DFT (r2SCAN) run on Fe7Pt6 (R-3m, #166) finished: V/N = 13.5 Å3/atom
DFT (r2SCAN) run on Y2Ga3 (Cmcm, #63) finished: current spin polarization (I_maj − I_min)/(I_maj + I_min) = 8 %, min. plasma freq. over all directions = 1.99 eV, plasma frequency maximized over polarization directions = 3.93 eV, ρ_0λ = 23.9 10⁻¹⁶ Ω m², ρ_0λ along the optimal transport axis = 15.0 10⁻¹⁶ Ω m², resistivity–mean free path product along the least favorable axis = 58.9 10⁻¹⁶ Ω m²